First-principles data

1. ordered Mg0.5Zn0.5S (#156): r²SCAN a-axis length 3.910 angstrom, cell parameter along the c axis 6.383 angstrom, ρ 3.022 g/cc, mean nearest-neighbour (NN) spacing 2.365 angstrom, minimum first-shell coordination distance d_min of S 2.336 angstrom, first-shell S bond distance (max.) 2.461 angstrom
2. CsNaPH (#156), pressurized to 2 GPa: r²SCAN a-axis length 4.995 angstrom, cell parameter along the c axis 4.600 angstrom, ρ 3.138 g/cc, mean nearest-neighbour (NN) spacing 2.192 angstrom, minimum first-shell coordination distance d_min of H 1.436 angstrom, first-shell H bond distance (max.) 1.436 angstrom
3. Sc2SSe2 (#71), +3% (001) biaxial strain: r²SCAN a-axis length 3.850 angstrom, lattice parameter b 5.565 angstrom, cell parameter along the c axis 11.33 angstrom, ρ 3.831 g/cc, mean nearest-neighbour (NN) spacing 2.653 angstrom, minimum first-shell coordination distance d_min of S 2.633 angstrom
4. Ir2CuPtAl4 (C222): r²SCAN a-axis length 5.149 angstrom, lattice parameter b 8.183 angstrom, cell parameter along the c axis 5.217 angstrom, ρ 11.35 g/cc, mean nearest-neighbour (NN) spacing 2.573 angstrom